When the (11-20) surface of BaYPt2P2 (space group P-3m1) (6.2 Å film) is calculated with HSE06, the density of states within about 0.2 eV of the Fermi energy is 0.512 states/eV per atom. When the (10-10) Sc3Pd2Zn3 surface (space group P-62m, No. 189) (6.0 Å film) is calculated with PBEsol (remark: doubtful), the density of states within about 0.2 eV of the Fermi energy is 0.939 states/eV per atom. When a (010) film of TiNi5 (about 10 Å thick, with Au for the outermost Ni) is calculated with BEEF-vdW, the density of states within about 0.2 eV of the Fermi energy is 0.608 states/eV per atom. When the (100) Ta2SnSe4 surface (space group Imm2, No. 44) (3.4 Å film) is calculated with vdW-DF2 (remark: doubtful), the density of states within about 0.2 eV of the Fermi energy is 0.675 states/eV per atom. When ScPtIn2 (space group I4/mmm, No. 139) is calculated with TM (remark: doubtful), the density of states within about 0.2 eV of the Fermi energy is 0.516 states/eV per atom. When the (010) Sc5BiSe4 surface (space group Immm, No. 71) (8.3 Å film) is calculated with PBEsol, the density of states within about 0.2 eV of the Fermi energy is 0.537 states/eV per atom. We ran PBEsol on the (100) Cu4Zn5 surface (space group I4/mmm, No. 139) (7.9 Å film) (remark: doubtful) and found that its density of states within about 0.2 eV of the Fermi energy is 0.278 states/eV per atom. When the (10-10) Sc3PtZn3Si2 surface (space group P-62m, No. 189) (16.9 Å film) is calculated with HSE12s, the density of states within about 0.2 eV of the Fermi energy is 0.271 states/eV per atom.